Calculated properties

Au2Ag2In [C2/c] was studied in PET-OMat-S (machine-learned potential) (remark: without LO-TO splitting), where its highest phonon wavenumber at q = 0 (without LO–TO splitting) equals 148 cm⁻¹.
Within SevenNet-l3i5 (machine-learned potential), orthorhombic Nb3Ir4Ge4 [#71] (remark: without LO-TO splitting) is found to have a highest phonon wavenumber at q = 0 (without LO–TO splitting) of 295 cm⁻¹.
trigonal Ba6NiMn [#163] was studied in PET-OMat-S (machine-learned potential) (remark: not the ground state; without LO-TO splitting), where its highest phonon wavenumber at q = 0 (without LO–TO splitting) equals 119 cm⁻¹.
hexagonal RbPbBi [#186] was studied in GGA-PBEsol (remark: without LO-TO splitting), where its highest phonon wavenumber at q = 0 (without LO–TO splitting) equals 120 cm⁻¹.